According to HSE06, RhKSe2 (R3m, No. 160) (+3% biaxial strain in the (0001) plane) has an out-of-plane strain normal to (0001) of -2.249 %.